- LaRhGe in P63/mmc, (11-20) surface, 8.5 Å film: DFT-PBEsol E_surf 1.3 J m-2
- MnCrVTi in F4̄3m, (110) face, 6.2 Å thin film: DFT-PBEsol (remark: doubtful) near-Fermi-level density of states (DOS, window half-width ≈ 0.2 eV) 1.278 states/eV per atom, spin polarisation near the Fermi level -15.23 %, largest single-site spin moment (m_max) 1.512 μB
- LiNbO3-type ZnGeO3 in R3c, Ag substituting for Zn, 1 in 14: DFT-PBEsol total spin moment per cell 1 μB, largest single-site spin moment (m_max) 0.416 μB
- TlHg₂WF₆ in Immm, O-on-F substitution (O(F)) (site 1 of 2), 1-in-18 replacement: DFT-r2SCAN lattice constant a 5.997 Å, unit cell dimension b 7.578 Å, lattice constant c 9.553 Å, average distance from the impurity site to its closest neighbour 1.714 Å, volume change per atom -0.174 %
- Ca2YPt9 in C2/m, Sr substituting for Ca, 1 in 6: DFT-r2SCAN near-Fermi-level density of states (DOS, window half-width ≈ 0.4 eV) 0.584 states/eV per atom
- ordered Fe₂Se₀.₅S₂.₅ in C2: DFT-r2SCAN near-Fermi-level density of states (DOS, window half-width ≈ 0.4 eV) 0.703 states/eV per atom, alloy formation enthalpy from the R3̄c parent compounds Fe₂Se₃ and Fe₂S₃ 8.841 meV/atom
- In4AsSb3 in P-1, neutral Sb-on-As antisite, 32-atom cell: DFT-PBEsol mean outward NN displacement Δr around the defect 0.147 Å, largest host-atom relaxation distance 0.161 Å
- In₂Zr₆N in Fm3̄m: PET-OMAD-S (machine-learned potential) longitudinal wave speed c_L in a polycrystal 4.770 km s⁻¹, polycrystalline transverse sound velocity 2.367 km s⁻¹, Debye temperature derived from elastic moduli 293.6 K
- Ga₄Au₃PdBa₂ in P4̄m2, neutral Ba vacancy defect (Vac(Ba)), 30-atom supercell, elemental reference states: DFT-HSE06 (remark: doubtful: it includes the strain energy of another functional's geometry) energy of formation 3.2 eV
- Sc8C2O in C2/m: DFT-HSE06 (remark: doubtful: it includes the strain energy of another functional's geometry) formation energy from the elements -0.8 eV atom⁻¹
- ordered Cd₀.₈Zn₀.₂Se₀.₄Te₀.₆ in Imm2, neutral Cd vacancy defect (Vac(Cd)) (site 4 of 4), 30-atom supercell, elemental reference states: N12 (remark: doubtful: it includes the strain energy of another functional's geometry) energy of formation 2.8 eV
- GaInAuCa in C2/m, (100) face, 10.4 Å thin film: HISS (remark: doubtful) near-Fermi-level density of states (DOS, window half-width ≈ 0.2 eV) 0.310 states/eV per atom
- Ge2SeTe, sheet: HSE12 (remark: doubtful) VBM depth below vacuum 4.3 eV
- Ga₂Y₄N in I4/mmm, (001) face, 7.4 Å thin film: DFT-HSE06 near-Fermi-level density of states (DOS, window half-width ≈ 0.2 eV) 0.475 states/eV per atom
- AgNi₂IrO₆ in R3: PBEsol+SOC near-Fermi-level density of states (DOS, window half-width ≈ 0.4 eV) 0.741 states/eV per atom, largest single-site spin moment (m_max) 0.656 μB, highest atom-resolved orbital moment m_L in absolute value 0.052 μB
- CuLi₄NCl₂ in Immm: DFT-r2SCAN computed minimum direct band gap 1.490 eV
- V₃GeO₈ in Immm: DFT-r2SCAN magnetic moment 0.2 Bohr magnetons per atom
- LuH₂O₂Cl in P2₁/m, (010) face, 3.5 Å thin film: optB88-vdW VBM depth below vacuum 6.7 eV
- Ga₅Mn₂ in P4/mbm, (100) face, 4.3 Å thin film: HISS computed band gap E_g 0.0 eV
- V2SiO5 in I41/amd, Al substituting for Si, 1 in 4: DFT-HSE06 (remark: doubtful: the k-points may have missed a band edge, or a crossing of bands) computed E_gap (HOMO-LUMO) 0.137 eV
- RbCl₃ in P1̄, S-on-Cl substitution (S(Cl)) (site 2 of 3), 1-in-18 replacement: PBE0-1/3 computed max. energy gap near E_F 3.658 eV, computed E_gap (HOMO-LUMO) 3.658 eV, total spin moment per cell 1 μB, largest single-site spin moment (m_max) 0.463 μB
- CsHO in Pnma: DFT-HSE06 lattice constant a 4.514 Å, unit cell dimension b 4.402 Å, lattice constant c 11.71 Å, density 4.282 g cm⁻³, average nearest-neighbor distance 1.653 Å, minimum distance between any two atoms 0.964 Å
- V₂Ba₂O₅ in P4/mmm, neutral Ba vacancy defect (Va(Ba)) (12-fold site), cell size N_atoms = 36: DFT-r2SCAN near-Fermi-level density of states (DOS, window half-width ≈ 0.4 eV) 0.457 states/eV per atom, spin polarisation near the Fermi level 85.23 %, total spin moment per cell 12.88 μB
- AcCsSSe in R3m, neutral antisite S on the Se sublattice (S(Se)), cell size N_atoms = 28: DD-RSH-CAM computed max. energy gap near E_F 4.152 eV, computed E_gap (HOMO-LUMO) 4.152 eV
- PtCs₄O₄ in C2/m, (010) face, 9.9 Å thin film: DFT-HSE06 computed band gap E_g 0.3 eV
- GaNi₂La in P6₃/mmc, (101̄0) face, 3.6 Å thin film: DFT-HSE06 (remark: doubtful: it includes the strain energy of another functional's geometry) E_surf 1.5 J m-2
- Al₂Fe₃B₂ in Cmmm, (110) face, 8.5 Å thin film: DFT-PBEsol average nearest-neighbor distance 2.087 Å, z_max − z_min of the slab's atomic positions 7.959 Å, minimum distance between any two atoms 1.723 Å
- SnY₅S₄ in I4/m, (100) face, 13.3 Å thin film: r2SCAN+D3(BJ)-ATM computed band gap E_g 0.0 eV
- Zr3SnO8 in P-43m, In substituting for Zr, 1 in 12: DFT-r2SCAN computed max. energy gap near E_F 3.993 eV, computed E_gap (HOMO-LUMO) 0.000 eV
- Pb₂CsF₅ in I4/mmm, O-on-F substitution (O(F)) (4-fold site), 1-in-20 replacement: r2SCAN+rVV10 (remark: doubtful: the moment doesn't fit the electron count, so bands are partly filled on this k-mesh) total spin moment per cell 0.778 μB, largest single-site spin moment (m_max) 0.375 μB
- TaW5 in C2/m, (110) surface, 9.0 Å film: DFT-HSE06 (remark: doubtful: it includes the strain energy of another functional's geometry) E_surf 4.2 J m-2
- ZnMnAsO in P4/nmm, neutral O interstitial, 32-atom cell: r2SCAN+rVV10 near-Fermi-level density of states (DOS, window half-width ≈ 0.4 eV) 0.324 states/eV per atom, spin polarisation near the Fermi level 9.35 %, largest single-site spin moment (m_max) 4.119 μB